DFT results

At the PET-MAD-S 1.6 (machine-learned potential) level, ordered W0.75Mo0.25Ge0.25Si1.75 (space group #99) shows a Hill-averaged shear modulus GH of 169.8 GPa, an isotropic Young's modulus in the Voigt–Reuss–Hill (VRH) scheme of 395.0 GPa, a c11 of 357.4 GPa, a c12 of 112.7 GPa, a c13 of 90.22 GPa and a c33 of 462.9 GPa.
At the r2SCAN level, As1 Ru1 Ta1 (space group #216) shows a formation energy from the elements of -0.52 eV atom⁻¹.
At the PBEsol+D3(BJ) level, ordered RbCl0.25Br0.75 (space group #221) (uniaxial [110] strain of -1.2%) shows a lowest Γ-point phonon frequency excluding acoustic modes (imaginary reported as negative) of 29.00 1/cm.
According to HSE06, Au1 Mn1 S2 (space group #166) (lattice fixed to that of AuCoS2) (remark: doubtful: the cells may be in different spin or electronic states, so their differences needn't come from the stated change) has a lowest Γ-point phonon frequency excluding acoustic modes (imaginary reported as negative) of 88.48 1/cm.
At the HISS level, ordered Cs0.5Rb0.5HS (space group #6) (+1.5% (100) biaxial strain) (remark: without LO-TO splitting) shows a maximum zone-center phonon frequency (no LO-TO splitting) of 2755 1/cm.
According to r2SCAN, cadmium germanium nitride (space group #122) has a calculated energy gap of 1.23 eV.
According to r2SCAN, Al3 As3 Bi1 In1 (space group #156) has a cell volume per atom of 26.4 Å3/atom.
According to vdW-DF2, Ca1 N2 Sn2 (space group #166) has an electron band mass of 0.19 mₑ.
According to SCAN+rVV10, O4 S3 Y4 (space group #38) has a formation energy from the elements of -3.30 eV atom⁻¹.
At the SevenNet-0 (machine-learned potential) level, Sr3Ca3PbS8 (space group R-3m) shows a cell volume per atom of 27.1 Å3/atom.
At the PET-OMat-S (machine-learned potential) level, Sc4In3N7 (space group R3m) shows a compression modulus of 179 GPa.
At the PET-OMat-S (machine-learned potential) level, iron monoaluminide (space group #74) (+3% (001) biaxial strain) shows a lowest Γ-point phonon frequency excluding acoustic modes (imaginary reported as negative) of 147.9 1/cm.
According to PBE0, I6 Pb1 Tl1 Y1 (space group #149) has a calculated lowest direct band-gap energy E_dir of 4.631 eV.
At the r2SCAN+rVV10 level, Ga6N5P (space group P31m) shows a harmonic average of the effective mass of holes over crystal directions of 0.440 mₑ.
According to PBEsol+D3(BJ), α-cadmium diphosphide (-1.5% uniaxial deformation along [010], cell otherwise fixed) has an energy difference ΔE with respect to the unstrained lattice of 1.716 meV per atom and a σ_uniaxial (tensile > 0) of -1.444 GPa.
According to HSE06, ordered Mg0.5Zn0.5SiSb1.5P0.5 (space group #1) (+1.6% uniaxial deformation along [001], cell otherwise fixed) has a calculated energy gap of 1.25 eV.